{"formula": "AlGa4P5", "sg": "I-4m2", "xc": "TASK", "hole mass (harmonic mean over directions) [m_e]": 0.272}
{"formula": "MgAlInS4", "sg": "P222", "xc": "PET-OMat-S (machine-learned potential)", "formation energy [eV per atom]": -1.0}
{"formula": "TiPtSSe3", "sg": "Pm", "case": "+0.75% biaxial strain in the (100) plane", "xc": "BEEF-vdW", "calculated smallest direct gap [eV]": 0.581}
{"formula": "Mo4Ta", "sg": "R-3m", "xc": "hybrid DFT (HSE06)", "volume [Å³ per atom]": 16}